Computed values

DFT (PBEsol) gives WRh [P4/mmm] a Debye temperature Θ_D from the average sound velocity of 439.0 K.

HSE06 hybrid DFT predicts that CaAg2Ga [R-3m] has a Debye temperature Θ_D from the average sound velocity of 227.1 K.

DFT (PBEsol) predicts that InAl2PSb2 [P3m1] has a Debye temperature Θ_D from the average sound velocity of 271.1 K.

DFT (PBEsol) predicts that SrSiP2 [I-42d] has a Debye temperature Θ_D from the average sound velocity of 340.7 K.

PET-OMAD-S (machine-learned potential) predicts that β-cristobalite SiO2 [I-42d] has a Debye temperature Θ_D from the average sound velocity of 481.2 K. Experiment gives SiO2 (amorphous) a Debye temperature of 495 K (from elastic constants, from low-temperature elastic constants).

DFT (PBEsol) predicts that Ba2CdSe2F2 [P-4m2] has a Debye temperature Θ_D from the average sound velocity of 239.2 K.

DFT (PBEsol) predicts that MgRhPtAl [F-43m] has a Debye temperature Θ_D from the average sound velocity of 325.1 K.

HSE06 hybrid DFT predicts that Ba3SnS4 [Pmm2] has a Debye temperature Θ_D from the average sound velocity of 220.1 K.

DFT (PBEsol) gives CaAg2S2 [P-3m1] a Debye temperature Θ_D from the average sound velocity of 292.4 K.

DFT (PBEsol) predicts that Zn2SnSe4 [I-4] has a Debye temperature Θ_D from the average sound velocity of 230.5 K.

DFT (PBEsol) gives Ag2GeTe3 [Imm2] a Debye temperature Θ_D from the average sound velocity of 160.8 K.

DFT (PBEsol) predicts that TaMoN2 [Pmn21] has a Debye temperature Θ_D from the average sound velocity of 308.9 K.

DFT (PBEsol) predicts that YTl2InCl6 [R3] has a Debye temperature Θ_D from the average sound velocity of 100.3 K.

DFT (PBEsol) predicts that In4BAs5 [Imm2] has a Debye temperature Θ_D from the average sound velocity of 259.7 K.

DFT (PBEsol) predicts that NbWMo2 [P4/mmm] has a Debye temperature Θ_D from the average sound velocity of 413.3 K.

HSE06 hybrid DFT predicts that CaPb2SnTe4 [P4/mmm] has a Debye temperature Θ_D from the average sound velocity of 201.9 K.

HSE03 predicts that Hf2AlSi2 [Immm] has a Debye temperature Θ_D from the average sound velocity of 408.7 K.

DFT (PBEsol) predicts that SnGe2C [R3m] has a Debye temperature Θ_D from the average sound velocity of 378.6 K.

HSE06 hybrid DFT predicts that W2Al [P-3m1] has a Debye temperature Θ_D from the average sound velocity of 377.2 K.

DFT (PBEsol) gives CuZn2AlS4 [I-4] a Debye temperature Θ_D from the average sound velocity of 378.2 K.

PET-OMat-S (machine-learned potential) gives Ga2AlP2As [Imm2] a Debye temperature Θ_D from the average sound velocity of 404.9 K.

DFT (PBEsol) gives LiCdP [P63mc] a Debye temperature Θ_D from the average sound velocity of 329.3 K.

DFT (PBEsol) gives ZnSiO3 [Amm2] a Debye temperature Θ_D from the average sound velocity of 493.8 K.

DFT (PBEsol) predicts that Pd3CuAg2O6 [P2/m] has a Debye temperature Θ_D from the average sound velocity of 260.6 K.

DFT (PBEsol) predicts that Ca2VO3 [C2/m] has a Debye temperature Θ_D from the average sound velocity of 682.1 K.

HSE06 hybrid DFT predicts that NaHHfF6 [P1] has a Debye temperature Θ_D from the average sound velocity of 195.7 K.

r2SCAN meta-GGA gives RuTi2 [I4/mmm] a Debye temperature Θ_D from the average sound velocity of 469.4 K.

DFT (PBEsol) gives Cd4Mg3Se2Te5 [R3m] a Debye temperature Θ_D from the average sound velocity of 175.0 K.

DFT (PBEsol) gives Zr2ZnC [R-3m] a Debye temperature Θ_D from the average sound velocity of 460.2 K.

DFT (PBEsol) predicts that GaInSb2Te6 [Imm2] has a Debye temperature Θ_D from the average sound velocity of 147.5 K.

PET-MAD-S 1.6 (machine-learned potential) predicts that NaTlSeS2 [Cc] has a Debye temperature Θ_D from the average sound velocity of 159.7 K.

SevenNet-l3i5 (machine-learned potential) gives RbKAs2F8 [C2] a Debye temperature Θ_D from the average sound velocity of 152.5 K.